Simulation summary

With r²SCAN+rVV10 with HSE06 band edges, we obtain for Co<sub>i</sub> in 2H-molybdenum(IV) sulfide (P6<sub>3</sub>/mmc) (remark: a lower state may be missing) a maximum stable charge state of 1 e and a lowest stable charge state q of -1 e. With scalar-relativistic Hartree-Fock, we obtain for the bromine–niobium neutral-atom pair in isolation (lowest state found, referenced to the free atoms) (remark: not checked against measurements) an interatomic potential at 0.7 Å of 693.6 eV, an interatomic potential at 0.8 Å of 434.1 eV, an interatomic potential at 0.9 Å of 282.6 eV, an interatomic potential at 1 Å of 187.0 eV, an interatomic potential at 1.1 Å of 125.5 eV and an interatomic potential at 1.2 Å of 83.63 eV. Calculations on a Ga atom (bonded to 5 O at 1.85 to 2.15 Å) in amorphous In-Ga-Zn oxide (In:Ga:Zn = 2:3:1) (defect-free, quenched sample 2) with r²SCAN (remark: such values missed their lab check; a learned potential made the glass) yield a C_Q(⁷¹Ga) of -20.0 MHz and an EFG asymmetry parameter η of 0.30. With RPBE, we obtain for Ta on Mo's site in Mo (Im-3m) (remark: the same calculation in PBEsol missed its lab check) a defect relaxation volume of 2.2 Å3, a dE_f/dε for biaxial strain in the (110) plane, tension positive of -38 meV/% and a dE_f/dε (uniaxial stress ∥ [100], tensile ε > 0) of -17 meV/%. With GGA-PBEsol, we obtain for YPd (Cmcm) (structure optimized with r2SCAN, axes chosen so that b > c > a) an average carrier speed at the Fermi level of 5.49 ×10⁵ m/s. With HSE, we obtain for Mn on Ga's site in zinc-blende GaAs (F-43m) (net spin 4 μB at charge 0 and 5 μB at charge -1) (remark: depends on the cell's size; such energies were too low in their lab check) an E<sub>em</sub> for electron capture at q = 0 (vertical, if radiative) of 1.18 eV, a vertical defect-to-conduction-band transition energy, initial charge -1 of 1.26 eV, a vertical emission energy for radiative capture of a hole by the defect in charge state -1 of 0.09 eV and a vertical optical transition energy for hole ionization at q = 0 of 0.17 eV. With ωB97M-V/SMD//B3LYP-D4, we obtain for the intermediate in the aqueous oxidation of the Si-Ge bond of Si(OSiH3)2(GeH3)-GeH3 (a cluster model of SiGe under its native oxide) by H2O2 (3 further explicit waters, etchant at 1 mol/L, multistep oxidation; at this point: adduct) a Si-Ge Wiberg bond order (bond to the leaving group) of 0.88, an IAO partial charge of the central Si of 1.14 e and an IAO charge on the leaving Ge of 0.15 e. Calculations on the etch step (*Ge)2(*SiH)GeH + HF(g) + HF(g) → (*Ge)2(*SiH)GeF + HF(g) + H2(g) (HF replacing H, with a second HF as the proton's relay) on H-terminated Si<sub>0.5</sub>Ge<sub>0.5</sub>(100)-(2×1) surface with one H per dimer atom (simulation cell with a 1.22 nm² cross-section parallel to the surface) with r²SCAN+rVV10 (remark: one random arrangement of the alloy) yield a zero-point vibrational energy correction to the barrier from the adsorbed state of -0.11 eV, a ZPE correction to the transition-state energy (vs. separated reactants) of 0.02 eV, a zero-point correction to the co-adsorption energy of both molecules before reaction of 0.12 eV and a ZPE correction to the reaction energy (separated reactants → separated products) of -0.12 eV. Calculations on the gas-phase reaction AlHF2 → AlF2 + H with CCSD(T)//PBE0-D3(BJ) (remark: not checked against measurements) yield a reaction enthalpy Δ<sub>r</sub>H at T = 298 K of 360.9 kJ mol⁻¹. With r²SCAN+rVV10, we obtain for isolated Na atom on a suspended pristine 1T-ZrS<sub>2</sub> monolayer (transition-state structure for through-plane migration across the sheet) (remark: the spin state depends on the k-mesh) a local magnetic moment on the Na atom from Hirshfeld partitioning of 0.00 μ_B and a total magnetization of 1 μ_B. With HSE, we obtain for a single Zr-for-N substitution in a free-standing monolayer of beta-ZrNCl (remark: the same atoms are lower as another defect; a carrier spreads over the cell; such sites, shapes and spins missed their lab check) a net spin magnetic moment (q = 0) of 1 μ_B. Calculations on the aqueous conversion of [Fe(NH3)5(H2O)]³⁺ (octahedral, doublet) to [Fe(NH3)5(H2O)]³⁺ (octahedral, sextet) with PBE0-D3(BJ)/SMD//B3LYP-D4 with no outer waters (remark: not checked against measurements) yield a standard free energy change ΔG° at 25 °C of -35.4 kJ mol⁻¹. With HSE06 on r²SCAN+rVV10 geometries, we obtain for orthorhombic antipolar ZrO<sub>2</sub> (space group No. 61, Pbca) containing cerium on 6.25% of its cation sites (0% biaxial strain relative to the polar phase's (111) plane, lowest-energy orientation for this phase, one Zr<sub>30</sub>Ce<sub>2</sub>O<sub>64</sub> SQS cell) (remark: not checked against measurements) a highest occupied state relative to that of the polar Pca2_1 film (anion alignment) of -0.11 eV and an E<sub>CBM</sub> − E<sub>CBM</sub>(polar Pca21 film), aligned at the anions of 0.02 eV. Calculations on the reaction Si-C + H2O → Si-OH + H-C of one molecule with one Si-C bond in hydrogenated amorphous silicon carbonitride (SiCN:H) with 21% H (modelled as Si46N32C26H28) (at one 1.92 Å bond picked for a low transition state, with the attacked Si bonded to 1 H, 1 N and 2 C, and the leaving C to 1 H and 3 Si at angles of 97°, 112° and 133° to the bond) with r²SCAN on r²SCAN+rVV10 geometries (remark: not checked against measurements; the glass is a bond-switching model; this glass's gap and easiest reactions may be those of defects) yield a ΔE(free molecule + empty glass → pre-reaction complex) of -0.31 eV. Calculations on F<sub>O</sub>-V<sub>Hf</sub> in ordered Hf<sub>0.5</sub>Zr<sub>0.5</sub>O<sub>2</sub> (Pc) (polar orthorhombic phase, Hf and Zr in alternate (001) planes, charge -3, on the O site with 2 Hf at 2.04 to 2.13 Å and 1 Zr at 2.17 Å, atom: Hf with 6 O at 2.03 to 2.22 Å and 1 F at 2.14 Å, 2.1 Å from the defect) with r²SCAN ΔSCF (remark: such values missed their lab check, which had only other elements; the frozen core may make Hf's shifts 10 to 20% too large) yield a Hf 4f BE shift vs. pristine crystal of -0.15 eV, an initial-state Hf 4f binding-energy shift with respect to the pristine crystal of -0.17 eV and a final-state contribution to the Hf 4f core-level shift relative to the perfect crystal of 0.02 eV. Calculations on W on In's site next to interstitial O in bixbyite In2O3 (Ia-3) (charge +3, on the In site with 6 O at 2.13 to 2.23 Å, atom: O with 1 O at 1.47 Å, 1 W at 2.02 Å and 1 In at 2.23 Å, part of the defect) with HSE06 ΔSCF on r²SCAN geometries (remark: such values missed their lab check) yield an O 1s BE shift vs. pristine crystal of 4.16 eV. Calculations on TiHBr<sub>3</sub> on Al-terminated γ-TiAl(110) with rev-vdW-DF2 yield a minimum Ti-Ti bond length between adsorbate and surface of 2.74 Å, a d(Ti_ads–Al_surf), shortest of 2.80 Å, a d(Br_ads–Al_surf), shortest of 2.50 Å, a d(H_ads–Al_surf), shortest of 1.73 Å, a length of the longest Ti-Br bond within the adsorbed species of 2.65 Å and a r(Ti–H) within the adsorbate of 1.84 Å. Calculations on SiMe3Cl adsorbed on bare Ir(111) (coverage 0.98 per nm², intact) with r²SCAN+rVV10 (remark: this method missed its lab check; at best metastable, as a reacted form is lower in r2SCAN+rVV10) yield an energy of adsorption, negative when adsorption is favorable of -0.76 eV. Calculations on the product complex of the gas-phase ligand exchange Ir(acac)(CO)2 + AlH(CH3)2 → IrH(CO)2 + Al(acac)(CH3)2 (singlet; acac: acetylacetonate) with ωB97X-D3(BJ) yield an Ir-O internuclear distance for the bond broken in going from reactants to products of 3.51 Å, a Mayer bond order for the iridium–oxygen bond that undergoes cleavage in the reaction of 0.00, an Al-H internuclear distance for the bond broken in going from reactants to products of 3.99 Å, a Mayer bond order for the aluminum–hydrogen bond that undergoes cleavage in the reaction of 0.00, an Ir–H distance (bond formed in the reaction) of 1.66 Å and an Ir-H MBO (bond formed on reaction) of 0.79. With r²SCAN-D4//ωB97X-D3(BJ), we obtain for the gas-phase ion-pair formation e⁻ + SiF3(NHMe) → SiF3⁻ + NHMe⁺ (rearranged) + e⁻ (remark: not checked against measurements) a minimum energy thermochemically required for the reaction at 0 K of 8.50 eV. Calculations on an O atom (neighbours Ga at 1.93 Å (which has 5 O), In at 2.13 Å (6 O), In at 2.16 Å (6 O), Zn at 2.31 Å (5 O)) in amorphous In-Ga-Zn-O (In:Ga:Zn = 3:1:2) (no defects, quench #1, broadening = 1 eV, energy calibrated to expt. ZnO peak) with r²SCAN with half a core hole (remark: such values missed their lab check; a learned potential made the glass) yield an O K-edge absorption onset at a cross section of 0.25 Mb of 531.83 eV, an O K-edge XAS centroid (528–548 eV) of 538.36 eV, an energy of the 1st of 3 peaks in the oxygen K-edge X-ray absorption spectrum of 535.1 eV, an O K-edge photoabsorption peak location (no. 2 of 3) of 537.0 eV and an E<sub>peak</sub> (O K-edge absorption, peak 3 of 3) of 539.8 eV. Calculations on SiH<sub>4</sub> adsorbed on GaN(0001) with 3/4 ML F (three F per four top Ga atoms) (adsorbed as the whole molecule, 0.95 per square nanometre) with rev-vdW-DF2//r²SCAN+rVV10 (remark: not checked against measurements; the slab has an unscreened polarization field; at best metastable, as a reacted form is lower in r2SCAN+rVV10; a bond of the surface opens) yield an energy of adsorption, negative when adsorption is favorable of -0.62 eV. With rev-vdW-DF2, we obtain for the reaction SiH4* → SiH3* + H* on Ni/Si-terminated NiSi(111) precovered with 1.9 (Cp) per nm² (1.54 nm² of surface per periodic cell) (remark: the surface itself rearranges) a d<sub>TS</sub>(Si-H), breaking bond of 1.94 Å, an absolute value of the transition-state imaginary frequency, frozen slab of 420 cm^-1, a total net Bader charge of the adsorbed species in the TS geometry of -0.10 e and a zero-point vibrational energy correction to the forward reaction barrier of -0.05 eV. With DD-PBE0 on HSE06 geometries, we obtain for Mg<sub>Hf</sub>-V<sub>O</sub> in monoclinic hafnium dioxide (charge -1, spin 1/2, on the O site with 3 Hf at a mean 2.08 Å, about C1 symmetry, nucleus: Hf with 6 O at 2.03 to 2.23 Å, with the most spin) a net spin within the atom's Voronoi cell of 0.338 electrons.